We ran DFT-PBEsol on a substitutional indium impurity at the cadmium site (next to 6 Se) in Cd₄Se₃S in Pm3̄m, #221 (12.5% In substitution) (remark: doubtful) and found that its density of states within about 0.4 eV of the Fermi level is 0.092 states/eV per atom.